Simulation summary

- trigonal Zr3Ti3GeSi2 in P31m, neutral Ti vacancy, 27-atom cell: DFT (r2SCAN) density of states within about 0.4 eV of the Fermi level 0.787 states/eV per atom
- tetragonal TaNb2 in I4/mmm: MACE-MPA-0 (machine-learned potential) volume 18 Å³ per atom
- Heusler MnCo2Si in Fm-3m, Na at the Si position, 1 in 8: PBEsol+DMFT largest lasting moment of a d shell in the paramagnet 3.351 μB, largest instantaneous moment of a d shell 3.539 μB
- Nb6WAl in Pm-3, neutral W vacancy, 32-atom cell, from the pure elements: hybrid DFT (HSE06) (remark: doubtful: it includes the strain energy of another functional's geometry) defect formation energy 3.1 eV
- trigonal BaV2CoO8 in P-3: r2SCAN+rVV10 (remark: doubtful: it includes the strain energy of another functional's geometry) energy of formation -2.3 eV per atom
- trigonal SnPt3S4Se4 in P-3m1: HSE06+D3(BJ) (remark: doubtful: it includes the strain energy of another functional's geometry) energy of formation -0.5 eV per atom
- HfFe6Ga6 in Immm, neutral Ga vacancy (site 2 of 3), 26-atom cell, from the pure elements: hybrid DFT (HSE06) (remark: doubtful: it includes the strain energy of another functional's geometry) defect formation energy 2.3 eV
- tetragonal Hf4Ni4Al2SbAs in I-4: TASK (remark: doubtful) mean electron mass 0.58 electron masses